According to rev-vdW-DF2//r2SCAN+rVV10, the reaction C4H9S* + H2O → BuSH + OH* at a full inhibitor layer of butanethiol (bound by BuSH → C4H9S* + ½ H2; 5.6 per nm²) on pristine TiN(100) (1.78 nm² cell) (remark: r2SCAN+rVV10 missed its lab check on layers' densities and losses; includes a rearrangement of the surface) has a transition-state energy relative to the adsorbed state of 0.10 eV.
According to RPBE//r2SCAN+rVV10, the reaction O-H* + AlEt3 → O-AlEt2* + C2H6 (first ligand exchange) on hydroxylated (101) surface of α-cristobalite SiO2, 4.9 OH nm⁻², all single silanols (1.63 nm² cell) (remark: r2SCAN+rVV10 missed its lab check on barriers) has a forward reaction barrier from the adsorbed state of 0.41 eV, an E_TS relative to separated reactants of 0.39 eV and a reverse activation energy from the adsorbed products of 1.77 eV.
At the r2SCAN+rVV10 level, the etch step (*Si)2(*SiCl)SiCl → (*Si)2SiCl2 + *Si (Cl moving from its neighbour; once the site has reacted with 1 Cl2) on bare Si(100) with tilted surface dimers in a p(2×2) arrangement (1.18 nm² cell) (remark: this method missed its lab check on barriers) shows a kinetic barrier of 1.83 eV.
At the HSE06-D3(BJ)//r2SCAN+rVV10 level, the reaction SiH2Cl2(g) → SiHCl2* + H* (dissociative adsorption) at the two atoms of one dimer (bare Ge and bare Ge) on clean Ge(001)-2×1, strained by −3.0% in its plane (2.41 nm² cell) (remark: r2SCAN+rVV10 missed its lab check on barriers) shows a forward reaction barrier from the adsorbed state of 0.65 eV, an E_TS relative to separated reactants of 0.06 eV, a backward reaction barrier of 1.97 eV and an overall reaction barrier, maximum energy rise from any state to a subsequent state of 0.65 eV.
At the ωB97M-V//r2SCAN+rVV10 level, the reaction O-H* + SiMe3(NMe2) → O-SiMe3* + HNMe2 (SiMe3(NMe2) = (dimethylamino)trimethylsilane) on surface-hydroxylated (-111)-oriented monoclinic HfO2 carrying 2.3 terminally bound and 2.3 bridged OH per nm² (1.31 nm² cell) (remark: r2SCAN+rVV10 missed its lab check on barriers; the adsorbed and transition states count from slightly different forms of the surface; the reference surface relaxed to a lower form) shows a transition-state energy relative to the adsorbed state of 0.84 eV.
At the optB88-vdW//r2SCAN+rVV10 level, the reaction O-[C4H12NSi]* + Mo(NtBu)2(NMe2)2 → O-Mo(NtBu)2(NMe2)* + [C4H12NSi]NMe2 (Mo(NtBu)2(NMe2)2 = bis(tert-butylimido)bis(dimethylamido)molybdenum) at a full inhibitor layer of bis(dimethylamino)dimethylsilane (bound by SiMe2(NMe2)2 + H* → SiC4H12N* + C2H7N; 1.8 per nm²) on amorphous Al2O3 surface bearing 7.2 OH groups per nm² (1.11 nm² cell) (remark: not checked against measurements; a higher saddle may lie on the way; an unconfirmed saddle; crowded by its periodic images; one patch of a glass that a learned potential made; the slab has a lower form) shows a transition-state energy relative to the adsorbed state of 3.36 eV.
According to r2SCAN+rVV10, the reaction HfCp2Cl2 → Hf(C5H5)2Cl* + Cl* (HfCp2Cl2 = dichlorobis(cyclopentadienyl)hafnium) on hydroxylated monoclinic ZrO2(-111), with 4.5 bridging OH per nm² (1.33 nm² cell) (remark: this method missed its lab check on barriers; includes a rearrangement of the surface) has a transition-state energy relative to the adsorbed state of 0.10 eV.
According to rev-vdW-DF2//r2SCAN+rVV10, the reaction N-H* + SiH3Me → N-SiH2Me* + H2 (SiH3Me = methylsilane) on amorphous Si3N4 with surface densities of 4.3 NH2 and 4.3 NH per nm² (1.16 nm² cell) (remark: r2SCAN+rVV10 missed its lab check on barriers; its edge-sharing tetrahedra may be unusually reactive; one patch of a glass that a learned potential made; the slab has a lower form) has a transition-state energy relative to the adsorbed state of 1.40 eV and an E_TS relative to the separated reactants of 1.04 eV.
At the r2SCAN+rVV10 level, the reaction C5H7O2* + H2 → Hacac + H* at a full inhibitor layer of acetylacetone (enol) (bound by Hacac + OH* → C5H7O2* + H2O; 2.8 per nm²) on wurtzite CoO(0001) with 5.7 bridging OH per nm² (a model of cobalt's native oxide) (1.40 nm² cell) (remark: this method missed its lab check on layers' densities and losses; a higher saddle may lie on the way) shows a transition-state energy relative to the adsorbed state of 1.36 eV and an E_TS relative to the separated reactants of 1.25 eV.
According to r2SCAN+rVV10, the reaction P=O + NH3 → P(NH2)-OH of one molecule with one P=O bond in borophosphosilicate glass (Si28B6P4O75, B:P:Si = 3:2:14) (at the bond with the lowest transition state found) (remark: barely checked against measurements; the glass is a bond-switching model; probably about 0.2 eV too low, to judge by coupled cluster on molecules) has an E_a (from the molecule's lowest state next to the bond) of 1.49 eV.
At the HSE06-D3(BJ)//r2SCAN+rVV10 level, the etch step (*GeH)(*Si)2Si(OH) + H2O(g) → (*Si)2Si(OH)2 + *GeH2 (H2O breaking the Si-Ge dimer bond) on Si0.5Ge0.5(100)-2×1 with one H saturating the dangling bond of each dimer atom (at the Si that starts bonded to O at 1.66, Si at 2.35, Si at 2.36 and Ge at 2.47 Å, whose 2.47 Å bond breaks, 1.22 nm² cell) (remark: r2SCAN+rVV10 missed its lab check on barriers; one random arrangement of the alloy) shows a ΔE‡ relative to the adsorbed reactants of 1.18 eV, a TS energy relative to isolated reactants of 0.76 eV and a ΔE‡_rev of 1.65 eV.
At the r2SCAN+rVV10 level, the reaction O-Sn(NMe2)3* + H2O → O-Sn(NMe2)2(OH)* + HNMe2 (co-reactant's ligand exchange; following O-H* + Sn(NMe2)4 → O-Sn(NMe2)3* + HNMe2; the grafted Sn is bonded to one O and one OH of the surface) on hydroxylated rutile SnO2(110) with 4.7 terminal OH and 4.7 bridging OH per nm² (1.29 nm² cell) (remark: this method missed its lab check on barriers; a barrierless path may exist; a lower path may exist; sensitive to the slab's thickness) shows a forward reaction barrier from the adsorbed state of 0.88 eV, an E_TS relative to separated reactants of 0.06 eV and a reverse activation energy from the adsorbed products of 0.50 eV.